Within LDA (VWN), CoAgSiGe (space group Pmc21) is found to have a D(E) averaged from about 0.4 eV below to about 0.4 eV above E_F of 0.427 states/eV per atom.
A sheet of TiS3 was studied in PET-OMat-S (machine-learned potential), where its ω_max(Γ) of the simulation cell equals 545.0 cm-1.
Within vdW-DF2, NaMnO2 (space group P2/c) is found to have a computed widest gap in the density of states around E_F of 1.534 eV and a computed E_gap (HOMO-LUMO) of 1.534 eV.
Within optB86b-vdW, a (0 1 0)-oriented surface of PdNiGe2 (space group Pmn21) (11.2 Å film) (remark: doubtful: it includes the strain energy of another functional's geometry) is found to have a surface energy σ of 1.67 J m-2.
Within DFT (PBEsol), the (110) surface of TiMoNi4 (space group C2/m) (5.0 Å film) is found to have a surface energy σ of 2.96 J m-2.
Within DFT (PBEsol), SnSi2O6 (space group C2) is found to have a volume of 14.1 Å3/atom.
Neutral antisite P on the In sublattice (P_In) (next to 1 As and 3 P) in In2PAs (space group P3m1) (36-atom cell) was studied in DFT (PBEsol) (remark: doubtful), where its total spin moment per cell equals 0.247 Bohr magnetons and its largest local spin magnetic moment μ_spin equals 0.026 Bohr magnetons.
Within optB86b-vdW, a (1 0 1)-oriented surface of CuAl2-type iron hemiboride (6.4 Å film) (remark: doubtful: it includes the strain energy of another functional's geometry) is found to have a surface energy σ of 3.15 J m-2.